First-principles data

crystal  space group  theory  hole mass (harmonic mean over directions) [m_e]
ZnIn2S4  I-4  r²SCAN  0.489